Simulation summary

## Nb3S2 (I4/mmm)
r²SCAN results
phonon energy at which the cumulative resistivity at 77 K reaches 50% of its total: 18 meV

## LiBaGe₂ (Pnma)
r²SCAN results
phonon energy at which the cumulative resistivity at 77 K reaches 50% of its total: 12 meV